Computed values

a 2-atom Ti cluster on Ru(0001), with a full layer of H in fcc hollows, lowest form found, including any reaction with the surface
functional: RPBE
remark: the same calculation in r2SCAN+rVV10 missed its lab check; it reacts with the surface, and a lower structure may well be missing
binding energy per atom relative to isolated adatoms (positive = bound): 0.44 eV
E_form per atom (vs. bulk metal): -0.30 eV
cohesive energy per atom of the adsorbed cluster, including its bonding to the surface, vs. free atoms (positive = bound): 5.12 eV

amorphous InGaZnO4 surface at a coverage of 6.9 OH per nm², N atom (bonded to 2 C and Hf; accepting an H bond from O; one of 2 alike) of intact adsorbed Hf(NMe2)4, surface coverage 0.86 nm⁻²
functional: PBEsol ΔSCF on r2SCAN+rVV10 geometries
remark: its lab check passed, but had no case like this; one small patch, and a learned potential made the glass; the surface is metastable, as it has a lower form
N 1s XPS binding energy referred to the vacuum level of the surface before adsorption and calibrated to a single measured peak: 402.65 eV